compound; symmetry; functional; cell volume per atom [A^3/atom]
CuNb2BS2; P3m1; PBE; 15.2
Ba2IrH5; P4/nmm; PBE; 16.5